DFT results

compound & theory & remark & standard deviation over sites of the effective correlation energy U [eV] \\
\hline
N-for-O substitution in amorphous In-Zn oxide with 1 In to every 2 Zn & hybrid DFT (HSE06) & a learned potential made the glass; not checked against measurements, and a related check on crystals missed; a single hole may be bound too weakly & 0.60 \\